Simulation summary

- tetragonal CrPd4V (space group P4/mmm, no. 123): r2SCAN ρλ product along the least favorable axis 28.2 ×10⁻¹⁶ Ω m²
- a-SrTiO3, point defect Al_{i}, mean over sites: HSE06 (remark: this method missed its lab check; a learned potential made the glass; only 1 of 6 sites gave a value) vertical CTL (+3 → +2) vs. VBM 4.14 eV, vertical trap depth below the conduction band edge for q = +3 → +2 0.86 eV, vertical CTL (+1 → +2) vs. VBM 1.56 eV, vertical trap depth below the conduction band edge for q = +1 → +2 3.07 eV
- orthorhombic MnPdRhS4 (space group Imma, no. 74): r²SCAN with spin–orbit coupling magneto-crystalline anisotropy energy density K_MCA 0.044 MJ/m³, E_MAE 0.034 meV per magnetic atom, μ₀H_a 0.44 T, magnetic hardness parameter 0.94, theoretical limit of the magnetic energy product (BH)_max 13 kJ/m³
- Y3NTe3 (space group P21/c): r²SCAN with spin–orbit coupling relaxation-time-normalized electrical conductivity of the undoped crystal along its most conductive axis at 600 K 2.7e-05 ×10¹⁸ per Ω m s, relaxation-time-normalized conductivity at 600 K (undoped, second-highest principal value) 1.5e-05 ×10¹⁸ per Ω m s, relaxation-time-normalized conductivity at 600 K (undoped, third-highest principal value) 1.1e-05 ×10¹⁸ per Ω m s
- monoclinic In2Se5 (space group Cc, no. 9): HSE06 with spin–orbit coupling intrinsic carrier concentration at 900 K 7.8e+14 cm^-3
- monoclinic Ag3IrO8Pd3 (space group C2/m, no. 12): r2SCAN electric field gradient V_zz at Ir -17.7 ×10²¹ V/m², quadrupole asymmetry parameter for iridium 0.84, abs(C_Q) for Ir 350 MHz, highest nuclear quadrupole resonance frequency of iridium 194 MHz
- SrAu2Ga5 (space group Immm): r2SCAN abs(C_Q) for Au 112 MHz, highest nuclear quadrupole resonance frequency of gold 56.9 MHz
- Ruddlesden-Popper F7K3Mn2: r²SCAN with spin–orbit coupling manganese orbital moment m_orb for S ∥ c 0.002 Bohr magnetons, μ_orb of Mn (spins ∥ [1 −1 0]) 0.002 Bohr magnetons